{"compound": "NaCuTiO3", "space_group": "Pnma", "method": "r²SCAN", "formation energy [eV per atom]": -2.27}
{"compound": "Y5ScAg6", "space_group": "Cmmm", "method": "r²SCAN", "formation energy [eV per atom]": -0.31}
{"compound": "C12H8MnN6O5", "space_group": "P-1", "method": "r²SCAN+rVV10", "formation energy [eV per atom]": -0.34}
{"compound": "BaMg6Ga4", "space_group": "P-6m2", "method": "r²SCAN", "formation energy [eV per atom]": -0.27}
{"compound": "Nb5Ir", "space_group": "Cmmm", "method": "r²SCAN", "formation energy [eV per atom]": -0.30}
{"compound": "La5BiAs4", "space_group": "I4/mmm", "method": "r²SCAN+rVV10", "formation energy [eV per atom]": -1.69}
{"compound": "Co3OF5", "space_group": "P-1", "method": "r²SCAN+U", "formation energy [eV per atom]": -2.09}
{"compound": "FeGaGe", "space_group": "Fddd", "method": "r²SCAN", "formation energy [eV per atom]": 0.03}